Computed values

According to r²SCAN+rVV10 with HSE06 band edges, a BeTe(110)/cubic ZrO2(110) junction has a valence band step from ZrO2 to BeTe of 2.76 eV and a conduction band step from ZrO2 to BeTe of 0.153 eV.
According to r²SCAN+rVV10 with HSE06 band edges, a BaZnF4(010)/KZnF3(110) junction has a valence band step from KZnF3 to BaZnF4 of -0.319 eV and a conduction band step from KZnF3 to BaZnF4 of 0.470 eV.
According to r²SCAN+rVV10 with HSE06 band edges, a K2S(111)/AgGaTe2(110) junction has a valence band step from AgGaTe2 to K2S of -0.493 eV and a conduction band step from AgGaTe2 to K2S of 1.80 eV.
At the r²SCAN+rVV10 with HSE06 band edges level, a Sr2Si(100)/CuGaS2(103) junction shows a valence band step from CuGaS2 to Sr2Si of 0.459 eV and a conduction band step from CuGaS2 to Sr2Si of -0.932 eV.
According to r²SCAN+rVV10 with HSE06 band edges, an Au2O3(100)/WSe2(0001) junction has a valence band step from WSe2 to Au2O3 of -1.47 eV and a conduction band step from WSe2 to Au2O3 of -0.380 eV.
According to r²SCAN+rVV10 with HSE06 band edges, a CuInS2(101)/tetragonal BaTiO3(110) junction, coincidence cell 2 has a valence band step from BaTiO3 to CuInS2 of 2.29 eV and a conduction band step from BaTiO3 to CuInS2 of 0.196 eV.
At the r²SCAN+rVV10 with HSE06 band edges level, a K2Te(110)/CsCl(110) junction shows a valence band step from CsCl to K2Te of 2.90 eV and a conduction band step from CsCl to K2Te of -0.909 eV.
According to r²SCAN+rVV10 with HSE06 band edges, a Cu2HgSiTe4(110)/Sr2GeSe4(100) junction has a valence band step from Sr2GeSe4 to Cu2HgSiTe4 of 0.777 eV and a conduction band step from Sr2GeSe4 to Cu2HgSiTe4 of -1.16 eV.
At the r²SCAN+rVV10 with HSE06 band edges level, an AlP(110)/AgAlS2(101) junction shows a valence band step from AgAlS2 to AlP of 0.451 eV and a conduction band step from AgAlS2 to AlP of -0.475 eV.
According to r²SCAN+rVV10 with HSE06 band edges, a Ba2ZrO4(001)/CdSiAs2(101) junction has a valence band step from CdSiAs2 to Ba2ZrO4 of -1.01 eV and a conduction band step from CdSiAs2 to Ba2ZrO4 of 2.14 eV.
At the r²SCAN+rVV10 with HSE06 band edges level, Pnma MoO3(100) on P4mm BaTiO3(110) shows a valence band step from BaTiO3 to MoO3 of -2.35 eV and a conduction band step from BaTiO3 to MoO3 of -2.43 eV.
At the r²SCAN+rVV10 with HSE06 band edges level, a Bi2Te3(0001)/Ba2Bi2O5(10-1) junction shows a valence band step from Ba2Bi2O5 to Bi2Te3 of -0.341 eV and a conduction band step from Ba2Bi2O5 to Bi2Te3 of -2.81 eV.
At the r²SCAN+rVV10 with HSE06 band edges level, I-42m Cu2CdSiTe4(001) on R-3m NaRhO2(10-14) shows a valence band step from NaRhO2 to Cu2CdSiTe4 of 0.811 eV and a conduction band step from NaRhO2 to Cu2CdSiTe4 of -1.30 eV.
According to r²SCAN+rVV10 with HSE06 band edges, a LuNbO4(110)/BaMg2Bi2(10-11) junction has a valence band step from BaMg2Bi2 to LuNbO4 of -4.81 eV and a conduction band step from BaMg2Bi2 to LuNbO4 of -0.181 eV.
According to r²SCAN+rVV10 with HSE06 band edges, a PbS(110)/GeS(100) junction, coincidence cell 3 has a valence band step from GeS to PbS of 0.719 eV and a conduction band step from GeS to PbS of -0.526 eV.
According to r²SCAN+rVV10 with HSE06 band edges, a rhombohedral LaAlO3(11-20)/InP(110) junction has a valence band step from InP to LaAlO3 of -2.61 eV and a conduction band step from InP to LaAlO3 of 1.25 eV.
At the r²SCAN+rVV10 with HSE06 band edges level, an InAs(110)/BaAgP(10-12) junction shows a valence band step from BaAgP to InAs of -0.421 eV and a conduction band step from BaAgP to InAs of -0.865 eV.
At the r²SCAN+rVV10 with HSE06 band edges level, a PtP2(100)/ZnSiAs2(100) junction shows a valence band step from ZnSiAs2 to PtP2 of -0.497 eV and a conduction band step from ZnSiAs2 to PtP2 of -0.434 eV.
According to r²SCAN+rVV10 with HSE06 band edges, a Cu3VS4(100)/WO3(001) junction has a valence band step from WO3 to Cu3VS4 of 1.37 eV and a conduction band step from WO3 to Cu3VS4 of 1.71 eV.
At the r²SCAN+rVV10 with HSE06 band edges level, a TiO2(112) [I41/amd]/FeS2(100) junction shows a valence band step from FeS2 to TiO2 of -1.96 eV and a conduction band step from FeS2 to TiO2 of -0.603 eV.
At the r²SCAN+rVV10 with HSE06 band edges level, I4/mcm SrS2(001) on P63mc CdS(10-10) shows a valence band step from CdS to SrS2 of 0.671 eV and a conduction band step from CdS to SrS2 of 0.855 eV.
According to r²SCAN+rVV10 with HSE06 band edges, a PbSe(100)/SrS(100) junction has a valence band step from SrS to PbSe of 1.70 eV and a conduction band step from SrS to PbSe of -1.41 eV.
At the r²SCAN+rVV10 with HSE06 band edges level, a PbZrO3(100)/B6P(10-11) junction shows a valence band step from B6P to PbZrO3 of 0.408 eV and a conduction band step from B6P to PbZrO3 of 0.739 eV.
According to r²SCAN+rVV10 with HSE06 band edges, a KPrO2(10-14)/WO3(001) junction (remark: 4f levels left out) has a valence band step from WO3 to KPrO2 of 1.07 eV and a conduction band step from WO3 to KPrO2 of 4.43 eV.